DFT results

r2SCAN-D4//ωB97X-D3(BJ) predicts that the gas-phase ion-pair formation e⁻ + Ru(allyl)I(CO) → Ru(allyl)I⁻ + CO⁺ + e⁻ (remark: not checked against measurements) has an E$_{th}$ (thermochemical, 0 K) of 14.45 eV.
r2SCAN-D4//ωB97X-D3(BJ) gives the gas-phase dissociative electron attachment e⁻ + SbHMe2 → SbMe2 + H⁻ (remark: not checked against measurements) an E$_{th}$ (thermochemical, 0 K) of 2.05 eV.
CCSD(T)//ωB97X-D3(BJ) gives the gas-phase dissociative electron attachment e⁻ + ScMe → Sc + CH3⁻ (remark: not checked against measurements) an E$_{th}$ (thermochemical, 0 K) of 2.30 eV.
PBE0-D3(BJ)//ωB97X-D3(BJ) gives the reaction S$_{2}$Cl$_{2}$(g) + e⁻ → SSCl(g) + Cl⁻(g) (parent molecule: disulfur dichloride) (remark: not checked against measurements) an E$_{th}$ (thermochemical, 0 K) of -1.34 eV.
r2SCAN-D4//ωB97X-D3(BJ) predicts that dissociative ionization of gaseous C$_{2}$F$_{5}$I into CF$_{3}$CFI + F⁺ + 2 e⁻ by electron impact (parent molecule: pentafluoroiodoethane) has an E$_{th}$ (thermochemical, 0 K) of 22.26 eV.
ωB97M-V//ωB97X-D3(BJ) gives the gas-phase dissociative ionization e⁻ + TeMe(NHMe) → TeMe + NHMe⁺ (rearranged) + 2 e⁻ (remark: not checked against measurements) an E$_{th}$ (thermochemical, 0 K) of 7.84 eV.
ωB97M-V//ωB97X-D3(BJ) predicts that dissociative ionization of gaseous GeBrI$_{3}$ into GeBrI$_{2}$ + I⁺ + 2 e⁻ by electron impact (remark: not checked against measurements) has an E$_{th}$ (thermochemical, 0 K) of 12.55 eV.
B2GP-PLYP-D3(BJ)//ωB97X-D3(BJ) predicts that the Cl⁻ + Zn(NH$_{2}$)⁺ ion-pair channel of gas-phase ZnCl(NH$_{2}$) under electron impact (remark: not checked against measurements) has an E$_{th}$ (thermochemical, 0 K) of 8.97 eV.
ωB97M-V//ωB97X-D3(BJ) gives the gas-phase ion-pair formation e⁻ + Sb(OEt)2 → Sb(OEt)⁻ + OEt⁺ (rearranged) + e⁻ (remark: not checked against measurements) an E$_{th}$ (thermochemical, 0 K) of 7.90 eV.
ωB97M-V//ωB97X-D3(BJ) gives the gas-phase dissociative ionization e⁻ + SiMe3(OMe) → SiMe2(OMe) + CH3⁺ + 2 e⁻ (remark: not checked against measurements) an E$_{th}$ (thermochemical, 0 K) of 13.80 eV.
ωB97M-V//ωB97X-D3(BJ) gives the gas-phase dissociative electron attachment e⁻ + SnCl(NH2) → SnCl⁻ + NH2 (remark: not checked against measurements) an E$_{th}$ (thermochemical, 0 K) of 1.94 eV.
B2GP-PLYP-D3(BJ)//ωB97X-D3(BJ) gives the reaction HfHCl(g) + e⁻ → HfCl(g) + H⁻(g) (remark: not checked against measurements; spin-contaminated) an E$_{th}$ (thermochemical, 0 K) of 2.27 eV.
ωB97M-V//ωB97X-D3(BJ) gives the gas-phase dissociative ionization e⁻ + AlH(OSiH3) → AlH + SiH3O⁺ (rearranged) + 2 e⁻ (remark: not checked against measurements) an E$_{th}$ (thermochemical, 0 K) of 10.26 eV.
PBE0-D3(BJ)//ωB97X-D3(BJ) predicts that dissociative ionization of gaseous SbH$_{2}$I into SbHI + H⁺ + 2 e⁻ by electron impact (remark: not checked against measurements) has an E$_{th}$ (thermochemical, 0 K) of 16.21 eV.
r2SCAN-D4//ωB97X-D3(BJ) gives the gas-phase ion-pair formation e⁻ + PH(SiH3) → PH⁻ + SiH3⁺ + e⁻ (remark: not checked against measurements) an E$_{th}$ (thermochemical, 0 K) of 10.10 eV.
B2GP-PLYP-D3(BJ)//ωB97X-D3(BJ) predicts that the gas-phase dissociative ionization e⁻ + Mg(thd)2 → Mg(thd) + thd⁺ (rearranged) + 2 e⁻ (thd: 2,2,6,6-tetramethyl-3,5-heptanedionato) (remark: not checked against measurements) has an E$_{th}$ (thermochemical, 0 K) of 11.60 eV.
ωB97M-V//ωB97X-D3(BJ) gives the reaction RuH(PF$_{3}$)$_{4}$(g) + e⁻ → Ru(PF$_{3}$)$_{4}$(g) + H⁻(g) (remark: not checked against measurements) an E$_{th}$ (thermochemical, 0 K) of 2.03 eV.
B2GP-PLYP-D3(BJ)//ωB97X-D3(BJ) gives the reaction LaO(OH)(g) + e⁻ → La(OH)(g) + O⁻(g) (remark: not checked against measurements) an E$_{th}$ (thermochemical, 0 K) of 5.74 eV.
B2GP-PLYP-D3(BJ)//ωB97X-D3(BJ) gives the gas-phase electron-impact dissociative ionization GaCl$_{2}$(OCH$_{2}$CF$_{3}$) + e⁻ → OCH$_{2}$CF$_{3}$⁺ (rearranged) + GaCl$_{2}$ + 2e⁻ (remark: not checked against measurements) an E$_{th}$ (thermochemical, 0 K) of 11.66 eV.
r2SCAN-D4//ωB97X-D3(BJ) predicts that the gas-phase dissociative electron attachment e⁻ + Sn(allyl)2 → Sn(allyl)⁻ (rearranged) + allyl (remark: not checked against measurements) has an E$_{th}$ (thermochemical, 0 K) of 0.81 eV.
B2GP-PLYP-D3(BJ)//ωB97X-D3(BJ) gives the gas-phase dissociative ionization e⁻ + Si(NMe2)3(OH) → Si(NMe2)3 + OH⁺ + 2 e⁻ (remark: not checked against measurements) an E$_{th}$ (thermochemical, 0 K) of 18.61 eV.
r2SCAN-D4//ωB97X-D3(BJ) gives the gas-phase ion-pair formation e⁻ + CdMe → Cd⁺ + CH3⁻ + e⁻ (remark: not checked against measurements) an E$_{th}$ (thermochemical, 0 K) of 9.41 eV.
CCSD(T)//ωB97X-D3(BJ) gives the gas-phase dissociative ionization e⁻ + NHEt → NEt⁺ (rearranged) + H + 2 e⁻ (parent molecule: ethylaminyl radical) (remark: not checked against measurements) an E$_{th}$ (thermochemical, 0 K) of 10.58 eV.
PBE0-D3(BJ)//ωB97X-D3(BJ) gives the fragmentation of an isolated Ru(CO)$_{3}$(NH$_{3}$) molecule into Ru(CO)$_{2}$(NH$_{3}$)⁻ and CO upon electron attachment (remark: not checked against measurements) an E$_{th}$ (thermochemical, 0 K) of 1.18 eV.
r2SCAN-D4//ωB97X-D3(BJ) gives the gas-phase ion-pair formation e⁻ + ZrCp(NMe2)2 → Zr(NMe2)2⁺ + Cp⁻ + e⁻ (remark: not checked against measurements) an E$_{th}$ (thermochemical, 0 K) of 7.99 eV.
PBE0-D3(BJ)//ωB97X-D3(BJ) predicts that the H⁻ + WHF$_{3}$⁺ ion-pair channel of gas-phase WH$_{2}$F$_{3}$ under electron impact (remark: not checked against measurements) has an E$_{th}$ (thermochemical, 0 K) of 10.13 eV.
CCSD(T)//ωB97X-D3(BJ) gives dissociative ionization of gaseous C$_{2}$F$_{3}$Cl into C$_{2}$F$_{3}$ + Cl⁺ + 2 e⁻ by electron impact (parent molecule: chlorotrifluoroethylene) an E$_{th}$ (thermochemical, 0 K) of 17.02 eV.
B2GP-PLYP-D3(BJ)//ωB97X-D3(BJ) gives the gas-phase dissociative ionization e⁻ + OsOF → OsF⁺ + O + 2 e⁻ (remark: not checked against measurements) an E$_{th}$ (thermochemical, 0 K) of 15.12 eV.
CCSD(T)//ωB97X-D3(BJ) gives H-atom loss on electron ionization of gaseous SnH2(OH)2 (products: SnH(OH)2⁺ + H + 2 e⁻) (remark: not checked against measurements) an E$_{th}$ (thermochemical, 0 K) of 10.76 eV.
ωB97M-V//ωB97X-D3(BJ) predicts that dissociative attachment (e + SbF → Sb + F⁻, gas phase) (remark: not checked against measurements) has an E$_{th}$ (thermochemical, 0 K) of 0.83 eV.
PBE0-D3(BJ)//ωB97X-D3(BJ) predicts that the gas-phase dissociative ionization e⁻ + FeCpEt(CO) → FeEt(CO)⁺ (rearranged) + Cp + 2 e⁻ (remark: not checked against measurements; a ground state's spin is unsure) has an E$_{th}$ (thermochemical, 0 K) of 10.00 eV.
ωB97M-V//ωB97X-D3(BJ) predicts that electron ionization of gaseous LaCl$_{2}$(NCO) with neutral loss of LaCl$_{2}$ to leave NCO⁺ and 2 free electrons (remark: not checked against measurements) has an E$_{th}$ (thermochemical, 0 K) of 16.97 eV.